clean W(110) surface, Mo(CO)6 adsorbed on a full inhibitor layer of ethanol (bound by EtOH → C2H5O* + ½ H2; 6.7 per nm²), 1.48 nm² cell by transition-state theory on r²SCAN+rVV10 (remark: not checked against measurements; it binds more strongly between the inhibitors; with estimated vibrations) -> log10 of the rate constant of molecular desorption in s⁻¹ (150 °C) 12.7
amorphous SiO<sub>2</sub> with 4.1 OH per 100 Å² of surface, pentakis(dimethylamido)tantalum adsorbed on a full inhibitor layer of bis(dimethylamino)dimethylsilane (bound by SiMe2(NMe2)2 + H* → SiC4H12N* + C2H7N; 2.1 per nm²), less one molecule per cell,, 1.45 nm² cell by transition-state theory on rev-vdW-DF2//r²SCAN+rVV10 (remark: not checked against measurements; one patch of a glass that a learned potential made; the reference layer relaxed to a lower form; the slab has a lower form; with estimated vibrations) -> log10 of the rate constant of molecular desorption in s⁻¹ (150 °C) 11.6